Calculated properties

Al2BaGe2O8 in P-3
functional: PBEsol
remark: without LO-TO splitting
highest Γ-point phonon frequency: 1052 cm⁻¹

CdSr2Sb2 in Cmc21, +1% [001] uniaxial strain
functional: PBEsol
elastic strain energy: 0.228 meV/atom
σ (uniaxial, tension positive): 0.228 GPa

chalcopyrite-type zinc tin antimonide, -3% [110] uniaxial strain
functional: SOGGA
remark: without LO-TO splitting
highest Γ-point phonon frequency: 213 cm⁻¹

InAgMg2Ba in I4mm
functional: r2SCAN
theoretical density: 4.773 g/cm^3
⟨dNN⟩: 3.031 Å
lattice parameter along the a axis: 4.751 Å
unit cell dimension c: 12.60 Å
average distance from the In site to its 5 nearest neighbors: 2.959 Å